Computed values

## B4 N1 P3 (space group Cm)
LDA results
E_f: -0.36 eV/atom

## Au3 Co1 (space group Pm3̄m)
PBE results
remark: not the ground state
E_f: 0.23 eV/atom

## Ga2SeS (space group R3m), sheet, 1 layer
LDA results
E_f: -0.63 eV/atom

## TaMoSe4 (space group Cm)
rVV10 results
E_f: -0.66 eV/atom

## As3 Ga4 P1 (space group R3m)
PBE results
E_f: -0.36 eV/atom

## Fe2 Pd1 Pt1 (space group Pmmm)
LDA results
remark: doubtful: it includes the strain energy of another functional's geometry
E_f: -0.09 eV/atom

## Ge1 O4 Si1 (space group Pmn2₁)
PBEsol results
E_f: -2.26 eV/atom

## Ga1 N4 Sc1 Y2 (space group C2/m)
r2SCAN results
remark: doubtful: it includes the strain energy of another functional's geometry
E_f: -1.48 eV/atom